Compound & Symmetry & Theory & Result & experiment \\
\hline
LiH2AsO4 & Fdd2 & a switching path (energies and Berry phases in r2SCAN+rVV10) & ideal switching field 4.9 MV/cm & - \\
RbKTeSe₂ & Cm & an optimally tuned hybrid (PBE-based) & tuned share of exact exchange at short range 30.8 %; spread of the Wannier function that it's tuned on 2.31 Å² & - \\
HfSnTe4 & Pmn21 & r2SCAN+rVV10 with independent particles and r2SCAN+rVV10's gap, at long wavelengths & long-wave birefringence by independent particles 0.637; long-wave refractive index by independent particles 3.56 & - \\
SrPa₂Pt₃P₃ & P6̄m2 & PBEsol & volume 19 Å³/atom & - \\
NaNbO₃ & Fd3̄m & r2SCAN & formation energy -2.6 eV/atom & NaNbO3 (Pbcm): formation enthalpy = -1315.9 kJ/mol (298 K) \\
LaRhSi₂B & I4mm & r2SCAN & volume 16 Å³/atom & - \\
KCuZrSe₃ & Cmmm & DD-r2SCANH with spin-orbit coupling & excess of the least direct gap over the band gap by DD-r2SCANH 0.00 eV & - \\
LiAu2Bi & Cmcm & r2SCAN & phonon-limited resistivity at 300 K along the best direction in r2SCAN 17.70 μΩ cm & - \\